Computed values

Task: estimate the DFT (PBEsol) result for NpSbSe (P4/nmm, #129).
Answer: total magnetic moment per atom 1.3 μB per atom

Q: What does DFT (PBEsol) give for CoCu₆Pt (P4/mmm, #123) (ε_biax = +0.8% in the (001) plane)?
A: The total magnetic moment per atom is 0.2 μB per atom.

Task: estimate the vdW-DF-cx result for Co₃Y (R3̄m, #166) (uniaxial ε_[0001] = +2.4%, ε_⊥ = 0).
Answer: total magnetic moment per atom 0.8 μB per atom
When unstrained Co3Y (R-3m) is measured, the saturation moment per atom is 0.38 μB (crystalline, average Co moment).

Task: estimate the DFT (PBEsol) result for AsMn₂Rh₃ (P3̄m1, #164).
Answer: total magnetic moment per atom 1.6 μB per atom

Task: estimate the r2SCAN meta-GGA result for EuAu (Cmcm) (+1.6% biaxial strain in the (001) plane).
Answer: total magnetic moment per atom 3.6 μB per atom

Q: What does r2SCAN meta-GGA give for HfO₈TaTi₂ (C2/m, #12) (ε_biax = +4.5% in the (001) plane)?
A: The total magnetic moment per atom is 0.1 μB per atom.

Q: What does sX-LDA give for O (P4₂/mnm, #136) (under an applied pressure of 6 GPa)?
A: The total magnetic moment per atom is 1.0 μB per atom.

Q: What does DFT (PBEsol) give for Pr₃Sn (Pm3̄m, #221)?
A: The total magnetic moment per atom is 2.0 μB per atom.

Task: estimate the B3PW91 result for BrO₂U (Cmcm, #63).
Answer: total magnetic moment per atom 0.2 μB per atom

Q: What does v2-sregTM give for YRu3Ni2 (P6/mmm) (on the lattice of YFe3Ni2)?
A: The total magnetic moment per atom is 0.0 μB per atom.

Q: What does DFT (PBEsol) give for MnO₆Pb₂W (P2₁/c, #14) (remark: not the ground state)?
A: The total magnetic moment per atom is 0.5 μB per atom.

Q: What does DFT (PBEsol) give for CuK₄P₂ (R3̄m, #166)?
A: The total magnetic moment per atom is 0.1 μB per atom.